DFT results

At the r2SCAN+rVV10 level, (0001)-oriented wurtzite Al₀.₆₇Sc₀.₃₃N between shorted (110)-oriented molybdenum electrodes (8 cation planes thick, ordered alloy with zigzag chains of the rarer cation, bcc Mo strained to fit the film, abrupt single-domain model, with 1 N removed and 1 O added for each outermost cation at its top interface, polarized toward the top interface, planes counted from the interface that the polarization points away from) (remark: not checked against measurements) shows an out-of-plane polar cation-anion offset in cation plane 7 of 0.50 Å.